Calculated properties

Q: What does PBE give for hexagonal Cu$_{2}$NiSe$_{3}$ (space group P-6m2) (at 4.5 gigapascals)?
A: The N(E) within ~0.4 eV of E$_{F}$ is 0.633 states/eV per atom, the spin polarisation of the electronic states near the Fermi level is -12.07 % and the maximum atom-resolved spin moment is 0.351 μ_B.

Task: estimate the PBEsol result for orthorhombic WMoNi$_{5}$Ir (space group Amm2).
Answer: N(E) within ~0.2 eV of E$_{F}$ 0.790 states/eV per atom

Task: estimate the GFN1-xTB (tight binding) result for trigonal ordered Ga$_{0.5}$Al$_{0.5}$As (space group P3m1) (ε$_{biax}$ = -2.4% in the (0001) plane, all other strains zero) (remark: without LO-TO splitting).
Answer: highest phonon wavenumber at q = 0 (without LO–TO splitting) 357 cm^-1

Task: estimate the MACE-MPA-0+D3(BJ) (machine-learned potential) result for trigonal ordered In$_{0.5}$Ga$_{0.5}$As (space group P3m1).
Answer: formation energy per atom -0.22 eV per atom

Task: estimate the rigid-ion Morse (force field) result for monoclinic SnSi$_{2}$O$_{6}$ (space group C2) ((100)-plane biaxial strain: +1.2%) (remark: doubtful: it relaxed to a cell whose proportions differ from the given one's by over 8%).
Answer: V/N 15.1 A^3/atom

Task: estimate the PET-OMAD-S (machine-learned potential) result for WMoGe2Si2 (space group C2/m) (+0.75% biaxial strain in the (010) plane).
Answer: V/N 14.2 A^3/atom

Task: estimate the r²SCAN+SOC result for cubic AuIn$_{3}$ (space group Pm-3n).
Answer: V/N 23.5 A^3/atom

Q: What does r²SCAN give for orthorhombic RuCo$_{2}$PdSi$_{8}$ (space group Pmmm)?
A: The N(E) within ~0.4 eV of E$_{F}$ is 0.283 states/eV per atom.